DFT results

Formula	Symmetry	Case	Theory	Remark	Result
NbWS$_2$Se$_2$	P3m1, #156	phosphorus-on-selenium substitution (P$_\text{Se}$) (next to 3 Nb), 1 in 8	DFT-LDA	-	density of states within about 0.4 eV of the Fermi level 0.414 states/eV per atom
Hf$_3$ZrC$_4$	R$\bar{3}$m, #166	niobium-on-hafnium substitution (Nb$_\text{Hf}$) (site 2 of 2), 1 in 12	DFT (PBE)	-	density of states within about 0.4 eV of the Fermi level 0.162 states/eV per atom
KO3	I4/mcm	Ba substituting for K (site 2 of 2), 1 in 8	DFT (PBE)	doubtful	density of states within about 0.4 eV of the Fermi level 0.652 states/eV per atom
Si4GeC3	P-43m	P substituting for Si, 12.5% P	DFT (PBEsol)	-	density of states within about 0.4 eV of the Fermi level 0.078 states/eV per atom
ThRu$_2$B$_2$	Fddd, #70	-	DFT-LDA	-	density of states within about 0.4 eV of the Fermi level 0.367 states/eV per atom
cubic double perovskite Ba$_2$NaOsO$_6$	-	cesium-on-barium substitution (Cs$_\text{Ba}$), 1 in 8	DFT (PBE)	doubtful	density of states within about 0.4 eV of the Fermi level 0.343 states/eV per atom; net spin moment of the cell 0.000 μB
LaPt$_5$	P6/mmm, #191	-	DFT-LDA	-	density of states within about 0.4 eV of the Fermi level 0.702 states/eV per atom
TaMo$_3$S$_8$	Pmm2, #25	bromine-on-sulfur substitution (Br$_\text{S}$) (site 1 of 4), 1 in 16	rSCAN	doubtful	density of states within about 0.4 eV of the Fermi level 0.134 states/eV per atom
ZrTaB4	P6/mmm	-	DFT (PBEsol)	-	density of states within about 0.4 eV of the Fermi level 0.231 states/eV per atom
bcc Rb	-	K substitutional, sublattice concentration 1/32	DFT (PBEsol)	-	density of states within about 0.4 eV of the Fermi level 0.900 states/eV per atom
TaRu2Al	P4/mmm	-	r2SCAN meta-GGA	-	density of states within about 0.4 eV of the Fermi level 0.222 states/eV per atom
1T-PtSe$_2$	-	neutral interstitial platinum (Pt$_\text{i}$), under -1.5% of biaxial strain in the (0001) plane, 27-atom cell	r2SCAN+rVV10	-	density of states within about 0.4 eV of the Fermi level 0.337 states/eV per atom
ZnGePAs	R3m, #160	neutral phosphorus monovacancy (V$_\text{P}$), 28-atom cell	DFT-LDA	-	density of states within about 0.4 eV of the Fermi level 0.270 states/eV per atom
A15 Ti$_3$Au	-	-	r2SCAN+rVV10	-	density of states within about 0.4 eV of the Fermi level 0.981 states/eV per atom
Ta$_2$NbWAl$_{12}$	Pmmm, #47	neutral aluminum monovacancy (V$_\text{Al}$) (site 5 of 6), 32-atom cell	r2SCAN meta-GGA	-	density of states within about 0.4 eV of the Fermi level 0.194 states/eV per atom
Hf3ZrC3N	Pmmm	-	revTPSS	-	density of states within about 0.4 eV of the Fermi level 0.198 states/eV per atom
tau-Ni$_{23}$B$_6$	-	-	DFT (PBE)	doubtful	density of states within about 0.4 eV of the Fermi level 1.069 states/eV per atom; spin polarisation near the Fermi level -17.21 %
Co4PdPtNi8	P2/m	-	DFT (PBE)	-	density of states within about 0.4 eV of the Fermi level 1.351 states/eV per atom; spin polarisation near the Fermi level -69.42 %; largest spin moment on one atom 1.808 μB; energy of mixing from Co2PdNi4 and Co2PtNi4 in the R-3m structure -1.487 meV/atom
Hf$_2$SSe$_2$Te	P3m1, #156	neutral hafnium monovacancy (V$_\text{Hf}$) (next to 3 Se and 3 Te), 24-atom cell	PBE+D3(BJ)	doubtful	density of states within about 0.4 eV of the Fermi level 0.253 states/eV per atom
HfTi$_2$N$_3$	P$\bar{3}$m1, #164	zirconium-on-hafnium substitution (Zr$_\text{Hf}$), 25% Zr	DFT (PBEsol)	doubtful: the k-mesh, or the interpolation on it, may be too coarse	density of states within about 0.4 eV of the Fermi level 0.382 states/eV per atom
Ge3Si2C	Cm	-	MS2	-	density of states within about 0.4 eV of the Fermi level 0.077 states/eV per atom
PdCoO$_2$ delafossite	-	-	LDA+U	-	density of states within about 0.4 eV of the Fermi level 0.167 states/eV per atom
δ′-Ti$_2$N	-	neutral hydrogen interstitial (H$_\text{i}$), 30-atom cell	DFT (PBE)	-	density of states within about 0.4 eV of the Fermi level 0.500 states/eV per atom
TiMoS2Te2	P3m1	Sb substituting for S (next to 3 Mo), 1 in 8	rev-vdW-DF2	-	density of states within about 0.4 eV of the Fermi level 0.551 states/eV per atom